First-principles data

r²SCAN predicts that a-Be0.5Lu0.5O0.76N0.33 deposited on Si (remark: a learned potential made the glass; this method failed its lab check) has a dielectric layer mass density of 7.505 g/cm³ and a relative permittivity of the insulating film at optical frequencies of 4.058. r²SCAN predicts that a-La0.7Si0.3O1.65 deposited on single-layer MoS2 (remark: a learned potential made the glass; this method failed its lab check) has a dielectric layer mass density of 5.313 g/cm³ and a relative permittivity of the insulating film at optical frequencies of 3.626. r²SCAN gives a-La0.5Tb0.5O1.09N0.27 deposited on Si (remark: a learned potential made the glass; this method failed its lab check) a dielectric layer mass density of 6.780 g/cm³ and a relative permittivity of the insulating film at optical frequencies of 4.569. r²SCAN predicts that a-Mg0.7Al0.3O1.15 deposited on GaN (remark: a learned potential made the glass) has a dielectric layer mass density of 2.891 g/cm³ and a relative permittivity of the insulating film at optical frequencies of 2.761. r²SCAN gives amorphous Si0.9Hf0.1O2 on SiGe (remark: a learned potential made the glass; this method failed its lab check) a dielectric layer mass density of 2.778 g/cm³ and a relative permittivity of the insulating film at optical frequencies of 2.253. r²SCAN gives a-Si2Y2O7 deposited on InGaAs2 (remark: a learned potential made the glass; this method failed its lab check) a dielectric layer mass density of 3.715 g/cm³ and a relative permittivity of the insulating film at optical frequencies of 2.924. r²SCAN predicts that amorphous Ta2O5 on InAs (remark: a learned potential made the glass; this method failed its lab check) has a dielectric layer mass density of 6.855 g/cm³ and a relative permittivity of the insulating film at optical frequencies of 3.909. r²SCAN gives a-La0.6Sc0.4O1.5 deposited on AlGaAs2 (remark: a learned potential made the glass; this method failed its lab check) a dielectric layer mass density of 5.268 g/cm³ and a relative permittivity of the insulating film at optical frequencies of 4.148. r²SCAN predicts that a-AlNdO3 deposited on GaN (remark: a learned potential made the glass) has a dielectric layer mass density of 5.131 g/cm³ and a relative permittivity of the insulating film at optical frequencies of 3.406. r²SCAN predicts that amorphous Mg0.6Lu0.4O1.03N0.11 on Ge (remark: a learned potential made the glass; this method failed its lab check) has a dielectric layer mass density of 6.290 g/cm³ and a relative permittivity of the insulating film at optical frequencies of 3.561. r²SCAN predicts that a-La0.9Hf0.1O0.94N0.4 deposited on Ge (remark: a learned potential made the glass; this method failed its lab check) has a dielectric layer mass density of 6.049 g/cm³ and a relative permittivity of the insulating film at optical frequencies of 4.835. r²SCAN gives a-TmO1.29N0.14 deposited on Ge (remark: a learned potential made the glass; this method failed its lab check) a dielectric layer mass density of 9.096 g/cm³ and a relative permittivity of the insulating film at optical frequencies of 4.066. r²SCAN predicts that amorphous Al0.6Ti0.4O1.7 on InGaAs2 (remark: a learned potential made the glass; this method failed its lab check) has a dielectric layer mass density of 3.096 g/cm³ and a relative permittivity of the insulating film at optical frequencies of 3.406. r²SCAN predicts that a-Y0.8Be0.2O1.4 deposited on Si (remark: a learned potential made the glass; this method failed its lab check) has a dielectric layer mass density of 4.808 g/cm³ and a relative permittivity of the insulating film at optical frequencies of 3.710. r²SCAN gives a-B0.7Ca0.3O1.35 deposited on GaN (remark: a learned potential made the glass) a dielectric layer mass density of 2.065 g/cm³ and a relative permittivity of the insulating film at optical frequencies of 2.259. r²SCAN predicts that a-Hf0.7Ge0.3O1.45N0.36 deposited on 4H-SiC (remark: a learned potential made the glass) has a dielectric layer mass density of 7.678 g/cm³ and a relative permittivity of the insulating film at optical frequencies of 4.184. r²SCAN predicts that amorphous Si0.8Ga0.2O1.9 on GaN (remark: a learned potential made the glass) has a dielectric layer mass density of 2.540 g/cm³ and a relative permittivity of the insulating film at optical frequencies of 2.227. r²SCAN gives a-GeO1.45N0.36 deposited on GaN (remark: a learned potential made the glass) a dielectric layer mass density of 3.905 g/cm³ and a relative permittivity of the insulating film at optical frequencies of 3.060. r²SCAN gives a-Pr0.6La0.4O1.09N0.27 deposited on 4H-SiC (remark: a learned potential made the glass) a dielectric layer mass density of 6.078 g/cm³ and a relative permittivity of the insulating film at optical frequencies of 4.829. r²SCAN gives a-Ga0.9B0.1O1.5 deposited on 4H-SiC (remark: a learned potential made the glass) a dielectric layer mass density of 4.685 g/cm³ and a relative permittivity of the insulating film at optical frequencies of 3.257. r²SCAN predicts that amorphous Ti0.6Al0.4O1.31N0.33 on monolayer MoS2 (remark: a learned potential made the glass; this method failed its lab check) has a dielectric layer mass density of 3.431 g/cm³ and a relative permittivity of the insulating film at optical frequencies of 4.802. r²SCAN predicts that a-Si0.6Ti0.4O2 deposited on Si (remark: a learned potential made the glass; this method failed its lab check) has a dielectric layer mass density of 2.410 g/cm³ and a relative permittivity of the insulating film at optical frequencies of 2.713. r²SCAN predicts that a-La2Si2O7 deposited on GaN (remark: a learned potential made the glass) has a dielectric layer mass density of 4.480 g/cm³ and a relative permittivity of the insulating film at optical frequencies of 3.163. r²SCAN predicts that amorphous Y0.9Si0.1O1.55 on monolayer MoS2 (remark: a learned potential made the glass; this method failed its lab check) has a dielectric layer mass density of 4.807 g/cm³ and a relative permittivity of the insulating film at optical frequencies of 3.648. r²SCAN predicts that amorphous Hf0.7Ca0.3O1.7 on 4H-SiC (remark: a learned potential made the glass) has a dielectric layer mass density of 7.228 g/cm³ and a relative permittivity of the insulating film at optical frequencies of 3.720. r²SCAN gives a-Si0.9Ca0.1O1.9 deposited on 4H-SiC (remark: a learned potential made the glass) a dielectric layer mass density of 2.307 g/cm³ and a relative permittivity of the insulating film at optical frequencies of 2.212. r²SCAN predicts that a-Zr0.9Hf0.1O2 deposited on GaN (remark: a learned potential made the glass) has a dielectric layer mass density of 5.627 g/cm³ and a relative permittivity of the insulating film at optical frequencies of 4.476. r²SCAN predicts that a-B0.8Si0.2O1.6 deposited on 4H-SiC (remark: a learned potential made the glass) has a dielectric layer mass density of 1.681 g/cm³ and a relative permittivity of the insulating film at optical frequencies of 1.969. r²SCAN predicts that a-Y2O3 deposited on GaN (remark: a learned potential made the glass) has a dielectric layer mass density of 4.997 g/cm³ and a relative permittivity of the insulating film at optical frequencies of 3.810. r²SCAN predicts that amorphous Al2Si2O7 on Si (remark: a learned potential made the glass; this method failed its lab check) has a dielectric layer mass density of 2.375 g/cm³ and a relative permittivity of the insulating film at optical frequencies of 2.264. r²SCAN gives amorphous Ga2O3 on InP (remark: a learned potential made the glass; this method failed its lab check) a dielectric layer mass density of 4.987 g/cm³ and a relative permittivity of the insulating film at optical frequencies of 3.396. r²SCAN predicts that a-ZrO2 deposited on Ga2AsP (remark: a learned potential made the glass; this method failed its lab check) has a dielectric layer mass density of 5.262 g/cm³ and a relative permittivity of the insulating film at optical frequencies of 4.525.